{"formula": "underdense amorphous InGaZnO4 of density 5.53 g/cm³", "case": "In atom (with a share of the trapped electrons; neighbours O at 2.14, 2.23 and 2.25 Å; nearest metal Zn at 2.67 Å; 2.87 Å from the defect) at an O vacancy holding one H (charge -1; as H on metal; the missing O was bonded to 1 In, 1 Ga and 1 Zn; nearest metals Zn at 1.8 Å, In at 2.4 Å, Ga at 2.8 Å, In at 2.9 Å and Zn at 3.0 Å)", "xc": "LAK ΔSCF on r²SCAN geometries", "remark": "not checked against measurements; a learned potential made the glass; metals trap two of the electrons, and in HSE06 such forms are almost never as stable as charge +1; includes a lasting rearrangement of the glass; without the cell's charged background, about 0.2 eV higher per unit of positive charge", "In 3d binding energy relative to the average for indium in the defect-free film [eV]": -0.54}
{"formula": "amorphous SiO2 with 4.1×10¹⁴ OH/cm²", "case": "reaction O-[C3H9Si]* + ZrCl4 → O-ZrCl3* + [C3H9Si]Cl at a full inhibitor layer of (dimethylamino)trimethylsilane (bound by SiMe3(NMe2) + H* → SiC3H9* + C2H7N; 2.8 per nm²), 1.45 nm² surface unit cell", "xc": "optB88-vdW//r²SCAN+rVV10", "remark": "not checked against measurements; one patch of a glass that a learned potential made; the slab has a lower form", "energy of the transition state with respect to the separated reactants [eV]": 0.99, "surface reaction barrier starting from the adsorbed state [eV]": 1.68, "final-state energy with products adsorbed, relative to reactants at infinite separation [eV]": -0.58, "net reaction energy with reactants and products at infinite separation [eV]": -0.10}